First-principles data

* Ge₂TiSbTe₅ [No. 156], uniaxially strained by -3% along [11-20]: rev-vdW-DF2 highest spin moment of any atom 0.763 μ_B, E(ε) − E(0) 4.822 meV per atom, σ (uniaxial, tension positive) -1.633 GPa
* Mg₄CI₄ [No. 139]: DFT-PBEsol (remark: doubtful: the gap is so narrow that the bands may be inverted) directional harmonic mean hole mass ⟨1/mh*⟩⁻¹ 0.516 m_0
* Co₂Pd [No. 164], -3% (0001) biaxial strain: MEAM (force field) lowest zone-center optical phonon frequency (negative if imaginary) 145.8 cm^-1
* wurtzite ZnO [P63mc]: DFT-PBEsol (remark: doubtful) ε(0) 10.6 [observed: static permittivity = 8.33]
* Zr₂HfGeO₈ [No. 8]: BLYP (remark: doubtful) electron effective mass m* 1.10 m_0
* ZnP₂O₆ [No. 9], [010] axis strained by +1%, remaining dimensions unchanged: PET-OMat-S (machine-learned potential) E(ε) − E(0) 0.344 meV per atom, σ (uniaxial, tension positive) 0.767 GPa
* HfSiC₂ [No. 8]: PET-OMAD-S (machine-learned potential) lowest zone-center optical phonon frequency (negative if imaginary) 55.43 cm^-1
* AgAlCl₂Br₂ [No. 8]: PET-OMAD-S+D3(BJ) (machine-learned potential) lowest zone-center optical phonon frequency (negative if imaginary) 54.13 cm^-1